AgSnGaF6 [P312] / DFT-HSE06 / computed minimum direct energy gap: 4.672 eV / hole effective mass (harmonic mean over directions): 1.476 m₀
InGa3N4 [Pmm2] / DFT-PBEsol / E_form: -0.40 eV per atom
BaCaPI [R3m] / ωB97X / V/N: 35.7 Å³ per atom
RbLiZnF6 [P312], +1.5% uniaxial strain along [0001], other dimensions held / LAK (remark: doubtful: the average over energy may be far from the value at the Fermi level itself, and can even change the other way) / mean density of states in a window of roughly ±0.2 eV centred on EF: 1.135 states/eV per atom
BaMgO2 [P4/nmm] / DFT-HSE06 / computed band gap: 4.20 eV
Gd2La2ON3 [Pm] / DFT-HSE06 / E_form: -1.88 eV per atom
CsKHgF6 [P3m1], on the lattice of CsRbHgF6 / mTASK (remark: doubtful: the average over energy may be far from the value at the Fermi level itself, and can even change the other way) / mean density of states in a window of roughly ±0.2 eV centred on EF: 1.109 states/eV per atom
SrRhGa [P4/nmm] / DFT-PBEsol / E_form: -0.62 eV per atom